Calculated properties

TaNbCo<sub>10</sub> (C2/m) / DFT (PBEsol) / volume: 11.3 Å³/atom